Calculated properties

Crystal, Case, Method, Remark, "Effective long-range hopping barrier with the deepest site as energy zero, charge +1 [eV]"
hydrogen interstitial (H_i) in a-In-Ga-Zn-O with In:Ga:Zn = 1:2:1, "N = 171 atoms, sample 6", HISS, "a learned potential made the glass; the activation energy is too high, to judge by measurements", 1.18